Simulation summary

r²SCAN with HSE06 band edges gives the interface between crystalline NbRh and HfO2, with 7 O/nm² at the interface (remark: a learned potential made the glass; doubtful) a hole barrier height of 3.446 eV.

r²SCAN with dielectric-dependent hybrid r²SCAN band edges predicts that epitaxial BaO/Si(001), with 6 added O atoms (remark: this method failed its lab check) has a ΔEv (hole barrier) of 1.90 eV and an internal photoemission barrier of 2.24 eV.

r²SCAN with HSE06 band edges gives crystalline MoTaC2 on amorphous ZrO2 with 2 O/nm² between them (remark: a learned potential made the glass; doubtful) a hole barrier height of 3.058 eV.

r²SCAN with HSE06 band edges gives crystalline V3TaC4 on amorphous ZrO2 with 7 O/nm² between them (remark: a learned potential made the glass; doubtful) a hole barrier height of 3.855 eV.